{"formula": "TiN(111), with a full layer of O in the places of the next N, and H on one O in three", "case": "C atom (in C4H8O; bonded to 2 H and 2 C; one of 2 alike) of reacted butanal (turned into C4H9O2 (with OH from the slab, on Ti)), coverage 1.08 per nm²", "xc": "r2SCAN ΔSCF on r2SCAN+rVV10 geometries", "remark": "not checked against measurements; an idealized termination; other products may be lower", "initial-state part of the C 1s shift (relative to C bonded to 2 H and 2 C in gaseous butanal, a mean over 2 such atoms, after adding the adsorbate-free surface's work function) [eV]": -1.02}
{"formula": "clean m-HfO2(001)", "case": "C atom (in C4F4; bonded to 2 F and C, and to O of the surface) of reacted hexafluorobutadiene (split into C4F4 (on Hf and O) and 2 × F (on Hf)), θ = 0.95 nm⁻²", "xc": "r2SCAN ΔSCF on r2SCAN+rVV10 geometries", "remark": "not checked against measurements; the surface is metastable, as it has a lower form; other products may be lower", "initial-state C 1s CLS vs. C with 2 F and one C as nearest neighbors in C4F6 vapor [eV]": 1.48}